Computed values

AuBi (Cmmm), on the lattice of AuIn
functional: rSCAN
near-Fermi-level density of states (DOS, window half-width ≈ 0.2 eV): 0.382 states/eV per atom
average Fermi velocity: 12.19 10⁵ m/s

Sc3RhNi2Ge3 (Amm2, #38), applied [001]–[010] shear of +6.75%
functional: r²SCAN
mean nearest-neighbour distance: 2.551 Å
d_min(Sc–first shell): 2.715 Å
d_max from Sc to its first coordination shell: 3.458 Å

RbMg4Sb3 (P4/mmm, #123), under uniaxial strain of +1% in the [001] direction
functional: HSE06
unit-cell parameter a: 4.708 Å
unit-cell parameter c: 11.43 Å
crystal density: 3.593 g/cm³
mean nearest-neighbour distance: 2.995 Å
d_min(Sb–first shell): 2.819 Å
d_max from Sb to its first coordination shell: 2.985 Å

Ba2CuFeO3S (P4/nmm, #129)
functional: mBEEF
net spin moment: 0.62 Bohr magnetons per atom

CaIn2CdCl6 (R3, #146)
functional: PBEsol
remark: doubtful
CBM effective mass: 1.03 m_0

ZrMn2Pd9 (P4/mmm, #123)
functional: r²SCAN
near-Fermi-level density of states (DOS, window half-width ≈ 0.4 eV): 0.628 states/eV per atom
spin polarisation in the vicinity of the Fermi level: -9.32 %
maximum spin magnetic moment on a single atom: 4.204 μ_B

LiYRhSb (F-43m, #216)
functional: AM05
average volume per atom: 17.7 Å3/atom

In4Bi (P-3m1, #164)
functional: TM
remark: doubtful: it includes the strain energy of another functional's geometry
formation enthalpy: 0.02 eV/atom